First-principles data

compound  symmetry  system  theory  remark  result
V_O defect in the interface region of a-La2O3 on a-HfO2  -  a-La2O3 side, 0.5 Å from interface 1, local coordination 1 Hf + 3 La  HSE06 hybrid DFT  one site in one model  net spin moment, q = +1 1 Bohr magnetons; shortest La···La separation across the vacancy, charge state +1 3.43 Å; largest Hirshfeld atomic magnetic moment, on Hf, in charge state +1 0.26 Bohr magnetons
N vacancy near the interface of Si3N4 on the polar faces of Al0.25Ga0.75N  -  1.5 Å into the a-Si3N4 layer from interface 1 with the (0001) metal face of Al0.25Ga0.75N, bonded to 1 Ga and 2 Si  HSE06 hybrid DFT  one site in one model; the defect moves or rebonds away from this site; not converged with the cell's size; this method missed its lab check; includes rebonding  mass-weighted displacement ΔQ between charge states +1 and -1 7.9 amu^½ Å
TaN  P-62m  rhodium at the nitrogen position (Rh_N), Δμ_i ≤ 0 and vacancy E_f ≥ 0 as the only bounds on the rich limits, no limits from other compounds  r2SCAN meta-GGA  not checked against measurements; may not be converged with the cell's size  solution energy of Rh under Ta-rich conditions, relative to bulk Rh 4.94 eV; solution energy of Rh under N-rich conditions, relative to bulk Rh 7.64 eV
Ru(EtCp)2 adsorbed on bare Ge(100), with buckled dimers (p(2×2))  -  coverage 0.78 per nm², intact  r2SCAN+rVV10  partly dissociated, with a bond stretched by over 18%  Bader net charge on the adsorbed molecule or its fragments -0.20 e; adsorption-induced vacuum level shift -1.21 eV
lutetium-doped HfO2 in the polar Pca2_1 phase, Lu on 6.25% of cation sites with compensating V_O on 1.56% of O sites  -  (111) epitaxial film, 0% biaxial strain, alloy modeled by one Hf30Lu2O63 SQS, polarization reversal of 32 formula units along the lowest path found without constraints  r2SCAN meta-GGA  not checked against measurements  energy barrier for polarization reversal 46.4 meV per formula unit
SiC  F-43m  Si_i at the C core of the Lomer edge dislocation, Burgers vector 1/2⟨110⟩, line along ⟨110⟩, glide plane (001), core structure: 5/7 ring, one defect per 12.3 Å of line  HSE06 on r2SCAN geometries  the same calculation in r2SCAN missed its lab check in Si; may be much too strong, as the cell's other dislocations add to the shear; an electronic state is unsure; the crystal between the cell's cores is strongly sheared  defect–dislocation binding energy at E_F = E_V + 0.34 eV, positive for attraction 2.59 eV; defect–dislocation binding energy at E_F = E_V + 2.18 eV, positive for attraction 5.63 eV
wurtzite AlN  P63mc  hafnium-sulfur pair (Hf_Al–S_N), charge 0, spin 1, about C3v symmetry, nucleus: N with 3 Al at 1.84 to 1.86 Å and 1 Hf at 2.10 Å, 2.1 Å from the atom with the most spin, mean of 3 alike  r2SCAN on HSE06 geometries  in a test radical the isotropic part was over 25% off the all-electron value  ¹⁴N isotropic hyperfine coupling constant 0.00 MHz; nitrogen-14 anisotropic hyperfine parameter (A∥ − a)/2 1.11 MHz
surface reaction RhCl(CO)2(ads) → RhCl(CO)(ads) + CO(ads) on NH-covered Rh(211) (7.5 NH per nm²)  -  1.07 nm² surface supercell  harmonic transition-state theory on RPBE//rev-vdW-DF2  the layer rearranges into a higher form than its reference, and a lower one may exist; an adsorbed state may be short-lived; may be too fast, as any rise to the separated fragments isn't counted  lg(k_fwd/s⁻¹) at 200 °C 10.9; lg(k_fwd/s⁻¹) at 300 °C 11.2; lg(k_fwd/s⁻¹) at 400 °C 11.5
amorphous InZnO_x (In/Zn = 2/1)  -  O atom (bonded to 2 In and 2 Zn; 3.21 Å from the defect) at an O vacancy holding one H (charge -1; as H on metal; the missing O was bonded to 3 In; nearest metals In at 1.9 Å, In at 2.0 Å, In at 2.7 Å, Zn at 3.0 Å and Zn at 3.1 Å)  LAK on r2SCAN geometries  such values missed their lab check; a learned potential made the glass; it may ionize in a larger cell; metals trap two of the electrons, and in HSE06 such forms are almost never as stable as charge +1  NQCC C_Q for ¹⁷O -2.81 MHz
SiO2 on 4H-SiC(11-20)  -  Si atom (bonded to 3 O at 1.62 to 1.63 Å and 1 Si at 2.35 Å; 1.3 Å from the defect's centre; 5.1 Å into the amorphous SiO2 from the interface) at an O vacancy (charge 0; 4.4 Å into the amorphous SiO2 from the interface) in a stack  PBEsol ΔSCF on HSE06 geometries  atoms' shifts narrowly missed their lab check; one small model of the interface; the frozen core made Si's shifts 12% too large in test molecules  XPS binding-energy shift of Si 2p from the same atom's defect-free value -0.45 eV; Si 2p initial-state shift referenced to the same atom without the defect -0.04 eV; contribution of final-state screening to the silicon 2p XPS shift compared with the same atom without the defect -0.41 eV
clean (100) surface of TiN  -  Si atom (in SiH3; bonded to 3 H, and to 2 Ti of the surface) of the adsorbed product of the step SiH3(NiPr2) → SiH3* + NiPr2*, at a coverage of 0.86/nm²  PBEsol ΔSCF on r2SCAN+rVV10 geometries  its lab check passed, but had no case like this; the product may have lower forms  Si 2p3/2 binding energy (referenced to the Fermi level, calibrated to one measured line) 99.85 eV
amorphous phase of In-Ga-Zn-O with 3:1:2 cation stoichiometry  -  Zn atom (bonded to 4 O; 2.95 Å from the defect) at an O vacancy (charge +2; the missing O was bonded to 2 In and 1 Zn; nearest metals Zn at 2.2 Å, In at 2.6 Å, In at 2.6 Å, Zn at 2.9 Å and In at 3.1 Å)  r2SCAN meta-GGA  such values missed their lab check; a learned potential made the glass  ⁶⁷Zn NQCC (C_Q) 19.9 MHz; quadrupole asymmetry parameter η 0.32